Simulation summary

monoclinic HfO$_2$, Au incorporated on the Hf sublattice (Au$_\text{Hf}$), charge +2, spin 1/2, about C1 symmetry, nucleus: Hf with 7 O at 2.01 to 2.29 Å, 2.19 Å from the atom with the most spin, mean of 2 alike | DD-PBE0 on HSE06 geometries (remark: the isotropic part lacks core polarization) | isotropic component of the ¹⁷⁷Hf hyperfine tensor -14.5 MHz | axial part (A∥ − A$_{iso}$)/2 of the ¹⁷⁷Hf hyperfine tensor 0.76 MHz